We ran r2SCAN+D4 on (NHS₄Cl₂)(Cl₂) in P1, No. 1 and found that its formation enthalpy is -0.1 eV atom⁻¹.

When ThCo₂Si₂ in I4/mmm, No. 139 is calculated with r2SCAN, the ferromagnetic stabilization energy at fixed geometry is 9.5 meV per magnetic atom, the change in E_AFM − EFM per 1% volume expansion is -1.05 meV per magnetic atom, the volume expansion with ferromagnetically aligned spins relative to antiferromagnetically aligned spins is -0.27 % and the ratio of magnetic moment magnitudes, parallel to antiparallel spin order is 1.02.

We ran HSEsol on RbAu₂As in I4₁/amd, No. 141 and found that its magnetic moment is 0.0 μ_B/atom.

When NaAgF₆ in R3̄, No. 148 is calculated with r2SCAN, the theoretical density is 3.67 g/cm^3 and the E_hull (compound itself excluded from the hull) is -6 meV atom⁻¹.

When La₂RhPt₄Si₃ in Ibam, No. 72 is calculated with r2SCAN, the theoretical density is 11.21 g/cm^3, the E_hull (compound itself excluded from the hull) is 13 meV atom⁻¹, the E_coh is 6.17 eV atom⁻¹ and the DOS at EF is 0.49 per eV per atom.

We ran r2SCAN on LuAuIn in F-43m and found that its bulk modulus B is 88 GPa.

We ran optB86b-vdW on HgSe₆Br₂ in C2/m, No. 12 and found that its magnetic moment is 0.0 μ_B/atom.

We ran r2SCAN+rVV10 on EuClF in P4/nmm, No. 129 and found that its formation enthalpy is -3.6 eV atom⁻¹.

We ran r2SCAN on Ra₃FeO₅ in I4/mcm, No. 140 and found that its formation enthalpy is -2.4 eV atom⁻¹.

We ran r2SCAN+rVV10 on Na₂Mg₃Cl₈ in R3̄m, No. 166 and found that its formation enthalpy is -2.2 eV atom⁻¹.

When OsSe2 in Pa-3 is calculated with PBE, the elastic shear modulus is 106 GPa and the Young's modulus is 261 GPa.

We ran HSE06 on TaF₅ in I4/mmm, No. 139 and found that its theoretical smallest direct band-gap energy Eg,dir is 7.24 eV.

We ran r2SCAN on Ba₆NiZn₃ in C2/m, No. 12 and found that its theoretical density is 4.37 g/cm^3, its E_hull (compound itself excluded from the hull) is 67 meV atom⁻¹, its E_coh is 2.20 eV atom⁻¹ and its DOS at EF is 0.79 per eV per atom.

We ran r2SCAN on BeNb2N4 in I-4 and found that its V/N is 13 Å^3/atom.

We ran r2SCAN on CsPd₂F₅ in Imma, No. 74 and found that its magnetic moment is 0.0 μ_B/atom.

When Rb2AgCrF6 in Fm-3m is calculated with r2SCAN+U, the V/N is 16 Å^3/atom.